Calculations on hexagonal YHg2 (P6/mmm, hexagonal) with r2SCAN meta-GGA yield an E_form of -0.49 eV atom⁻¹.
Calculations on PaMn2 (P63/mmc) with r2SCAN meta-GGA yield a mass density of 11.00 g cm⁻³, an E_hull (compound itself excluded from the hull) of -23 meV/atom, a cohesive energy per atom of 4.30 eV atom⁻¹ and an electronic density of states at the Fermi level N(EF) of 1.08 per eV per atom.
Calculations on Mg2Hf6CN7 (Fm-3m) with r2SCAN meta-GGA yield a reflectance contrast between polarisations at 555 nm of 0 points.
Calculations on monoclinic SbClF6 (13-1) (C2/m, monoclinic) with r2SCAN+rVV10 yield a surface energy σ of 0.14 J m⁻².